formula & space group & functional & CBM effective mass [m_e] \\
\hline
Ta2AlLuO8 & P2, no. 3 & mBJ & 2.19 \\